First-principles data

Compound & Space group & Functional & Maximum local magnetic moment [μ_B] & Magnetisation μ$_{0M}$ [T] & Absolute value of the spin polarization at E$_F$ [%] & Ferromagnetic stabilization energy relative to the lowest competing magnetic order [meV per magnetic atom] \\
\hline
MnGa2Si3 & Cmcm & r2SCAN & 2.37 & 0.00 & 0.00 & -128 \\